Formula  Symmetry  Functional  Lowest Γ-point phonon frequency excluding acoustic modes (imaginary reported as negative) [1/cm]
Sc-Rh-Au compound ScRhAu2  P4/mmm, no. 123  r²SCAN  93.82